Simulation summary

Formula & Symmetry & Case & Theory & Mean distance to the closest neighbouring atom [Å] & Average of the 12 shortest interatomic distances from the Ti site [Å] \\
\hline
ScTi$_{2}$B$_{6}$ & P6/mmm & at the lattice parameters of ScV$_{2}$B$_{6}$ & r²SCAN & 1.944 & 2.347 \\